formula & functional & remark & result \\
\hline
melt-quenched amorphous Si27.3Zn5.1Mg4O63.6 & r²SCAN with HSE06's shift & a learned potential made the glass & calculated Tauc gap 5.34 eV; real part of the refractive index at 633 nm 1.532 \\
melt-quenched amorphous (Hf0.71Ti0.24Si0.05)O2 & r²SCAN with HSE06's shift & a learned potential made the glass & calculated Tauc gap 4.47 eV; real part of the refractive index at 633 nm 2.114 \\
melt-quenched amorphous Zr16.7Zn10.9Hf5.1Ta3.6O63.6 & r²SCAN with HSE06's shift & a learned potential made the glass & calculated Tauc gap 4.96 eV; real part of the refractive index at 633 nm 2.123 \\
melt-quenched amorphous ITZO (Sn:In:Zn = 69:26:5) & r²SCAN with HSE06's shift & a learned potential made the glass & calculated Tauc gap 2.20 eV; real part of the refractive index at 633 nm 2.094 \\
melt-quenched amorphous La37.7Si5.1O37.7N19.4 & r²SCAN with HSE06's shift & a learned potential made the glass & calculated Tauc gap 3.14 eV; real part of the refractive index at 633 nm 2.308 \\
melt-quenched amorphous Mg/Zr-doped Al2O3 (14 cation % Mg and 6 cation % Zr) & r²SCAN with HSE06's shift & a learned potential made the glass & calculated Tauc gap 5.65 eV; real part of the refractive index at 633 nm 1.714 \\
melt-quenched amorphous Si20.2Zr8.2Al5.8O65.7 & r²SCAN with HSE06's shift & a learned potential made the glass & calculated Tauc gap 5.87 eV; real part of the refractive index at 633 nm 1.656 \\
melt-quenched amorphous In27.2Al6.2Si5.4O61.1 & r²SCAN with HSE06's shift & a learned potential made the glass & calculated Tauc gap 2.72 eV; real part of the refractive index at 633 nm 1.962 \\
melt-quenched amorphous germanium-selenium-sulfur (14 at.% Ge, 80 at.% Se and 6 at.% S) & r²SCAN with HSE06's shift & a learned potential made the glass; this method failed a lab check: Tauc gap, between like materials & calculated Tauc gap 1.71 eV \\
amorphous Si73Al22Ca5 oxide & r²SCAN with HSE06's shift & a learned potential made the glass & calculated Tauc gap 6.98 eV; real part of the refractive index at 633 nm 1.511 \\
melt-quenched amorphous La23.9Ti9Hf2.2Zr2.2O62.7 & r²SCAN with HSE06's shift & a learned potential made the glass & calculated Tauc gap 4.61 eV; real part of the refractive index at 633 nm 2.124 \\
amorphous Hf45Zr28Si17Y10 oxide & r²SCAN with HSE06's shift & a learned potential made the glass & calculated Tauc gap 5.51 eV; real part of the refractive index at 633 nm 2.019 \\
melt-quenched amorphous La37.1Hf3.2O54.9N4.8 & r²SCAN with HSE06's shift & a learned potential made the glass & calculated Tauc gap 3.35 eV; real part of the refractive index at 633 nm 2.159 \\
amorphous In49Sn39Si12 oxide & r²SCAN with HSE06's shift & a learned potential made the glass & calculated Tauc gap 2.45 eV; real part of the refractive index at 633 nm 2.014 \\
melt-quenched amorphous Sr-doped Ta2O5 (21 cation % Sr) & r²SCAN with HSE06's shift & a learned potential made the glass & calculated Tauc gap 4.73 eV; real part of the refractive index at 633 nm 2.018 \\
melt-quenched amorphous (La0.65Al0.35)2O3 & r²SCAN with HSE06's shift & a learned potential made the glass & calculated Tauc gap 5.34 eV; real part of the refractive index at 633 nm 1.949 \\
melt-quenched amorphous La33.4Al7.8O52.9N5.9 & r²SCAN with HSE06's shift & a learned potential made the glass & calculated Tauc gap 3.57 eV; real part of the refractive index at 633 nm 2.100 \\
amorphous La53Ta27Al15Hf5 oxide & r²SCAN with HSE06's shift & a learned potential made the glass & calculated Tauc gap 5.23 eV; real part of the refractive index at 633 nm 1.993 \\
melt-quenched amorphous Si32.7Ba2.3Al1.9B1.9O36N25 & r²SCAN with HSE06's shift & a learned potential made the glass & calculated Tauc gap 4.97 eV; real part of the refractive index at 633 nm 1.729 \\
melt-quenched amorphous germanium-antimony-selenium (50 at.% Ge, 11 at.% Sb and 39 at.% Se) & r²SCAN with HSE06's shift & a learned potential made the glass; this method failed a lab check: Tauc gap, between like materials & calculated Tauc gap 0.600 eV \\
melt-quenched amorphous Si20.1Y13.2Mg3.3O63.4 & r²SCAN with HSE06's shift & a learned potential made the glass & calculated Tauc gap 6.28 eV; real part of the refractive index at 633 nm 1.703 \\
melt-quenched amorphous Sn22.1In9.6Al3.9O64.4 & r²SCAN with HSE06's shift & a learned potential made the glass & calculated Tauc gap 2.34 eV; real part of the refractive index at 633 nm 2.050 \\
melt-quenched amorphous Hf26.9Al9O57.7N6.4 & r²SCAN with HSE06's shift & a learned potential made the glass & calculated Tauc gap 4.54 eV; real part of the refractive index at 633 nm 2.087 \\
melt-quenched amorphous (Sn0.77Hf0.23)O2 & r²SCAN with HSE06's shift & a learned potential made the glass & calculated Tauc gap 2.76 eV; real part of the refractive index at 633 nm 2.078 \\